DFT results

Al$_7$As$_5$Sb$_2$ in I$\bar{4}$m2, no. 119, point defect P$_\text{Sb}$, site fraction 1/4 by HSE06 -> theoretical largest E$_g$ near the Fermi energy 1.618 eV, theoretical occupied-unoccupied gap 1.618 eV
beryllium selenide (BeSe) in P4/nmm, no. 129 by r2SCAN+D3(BJ) -> theoretical largest E$_g$ near the Fermi energy 3.167 eV, theoretical occupied-unoccupied gap 3.167 eV; vs observed: BeSe (F-43m): band gap = 4.2 eV
ecandrewsite (zinc metatitanate), point defect As$_\text{Ti}$, site fraction 1/8 by HSE06 -> theoretical largest E$_g$ near the Fermi energy 2.784 eV, theoretical occupied-unoccupied gap 1.119 eV, net magnetic moment of the simulation cell (spin only) 1 Bohr magnetons, highest spin moment of any atom 0.197 Bohr magnetons; vs observed: undoped ZnTiO3 (R-3): band gap = 3.1 eV
Ag$_5$F$_3$Br$_2$ in C2/m, no. 12, neutral point defect v$_\text{Ag}$ (4-fold site), 30-atom supercell by HSE06 -> theoretical largest E$_g$ near the Fermi energy 1.652 eV, theoretical occupied-unoccupied gap 0.000 eV